[GGA-PBEsol] Fe₂Co₃ (001) surface (C2/m, No. 12), 11.9 Å slab: average nearest-neighbor distance = 2.394 Å, height difference between the highest and lowest nuclei in the film = 10.67 Å, shortest interatomic distance = 2.313 Å
[MACE-MPA-0 (machine-learned potential)] WSSe (P3̄m1, No. 164), 2D sheet, 1-layer slab (remark: doubtful: it includes the strain energy of another functional's geometry): formation energy from the elements = -0.69 eV per atom
[GGA-PBE] Y2ScInN4 (Pmmm), neutral Sc-on-Y antisite, 32-atom cell: average nearest-neighbor outward relaxation at the defect site = -0.064 Å, maximum host-atom displacement = 0.068 Å
[GGA-PBE] TlAlF4 (I4/mcm): calculated widest gap in the density of states around EF = 4.254 eV, calculated ε(lowest unoccupied) − ε(highest occupied) = 4.254 eV
[DFT-LDA] body-centered cubic Mo (111) surface, 10.0 Å slab (remark: doubtful: it includes the strain energy of another functional's geometry): surface formation energy = 3.54 J/m2 [experimental value: Mo (bcc, Im-3m): mean surface energy = 2.2 J/m²]
[DFT-LDA] ordered Zr₀.₅Ti₀.₅Cl₄ (P2, No. 3): me* = 4.18 mₑ
[vdW-DF-C09] NaO3Cl (P21/m), (001) surface, 12.4 Å film: electron affinity (EA) = 2.00 eV
[PET-OMat-S (machine-learned potential)] Zr₃GeSi₂N₈ (Pm, No. 6): highest zone-center phonon frequency of the computed cell = 960.2 cm⁻¹
[rSCAN] ordered Pt₂Ge₀.₂₅Si₀.₇₅ (C2/m, No. 12) (remark: doubtful: it includes the strain energy of another functional's geometry): formation energy from the elements = -0.66 eV per atom
[SevenNet-0 (machine-learned potential)] ordered Sn₀.₅Si₀.₅O₂ (C222₁, No. 20): lowest q = 0 optical phonon frequency ν_opt (minus sign if imaginary) = 48.61 cm⁻¹
[SevenNet-0 (machine-learned potential)] GaTaC2 (R3m), neutral Ga-on-Ta antisite, 28-atom cell, from the pure elements: formation enthalpy = 2.04 eV
[GGA-PBEsol] RuPt₂RhNi₂ (C2, No. 5): formation energy from the elements = 0.02 eV per atom
[GGA-PBE] ordered TaAs₀.₅P₀.₅ (010) surface (Imm2, No. 44), 3.4 Å slab: surface formation energy = 1.74 J/m2
[HSEsol] Cs3Sn2PbI9 (P-3m1) (remark: doubtful: it includes the strain energy of another functional's geometry): alloy formation enthalpy from the Pm3̄m parent compounds CsSnI₃ and CsPbI₃ = 0.355 meV per atom
[SCAN] NaCrO₂ (C2/m, No. 12), substitutional cadmium on the sodium site (Cd_{Na}), 1/8 substitution (remark: doubtful: it includes the strain energy of another functional's geometry): substitution energy = 4.02 eV
[LAK] ordered AlAs₀.₄Sb₀.₆ (I4̄m2, No. 119): calculated minimum direct energy gap = 1.408 eV